Calculated properties

We ran PBE0-D3(BJ)//ωB97X-D3(BJ) on dissociative electron capture by Nb(NH2) to form Nb + NH2⁻ in the gas phase (remark: not checked against measurements) and found that its 0 K thermochemical threshold energy is 3.25 eV.